Simulation summary

| Crystal | Space group | System | Theory | Density of states within about 0.4 eV of the Fermi level [states/eV per atom] |
|---|---|---|---|---|
| WRuN2 | P3m1 | neutral V_W center (site 1 of 2), 32-atom simulation cell | r2SCAN | 0.529 |